Computed values

Q: What does MACE-MPA-0 (machine-learned potential) give for the yttrium lead oxide Y6Pb3O2 (I4/mmm, tetragonal)?
A: The wavenumber of the lowest-lying optical phonon at the Brillouin zone centre (negative if imaginary) is 36.05 cm⁻¹.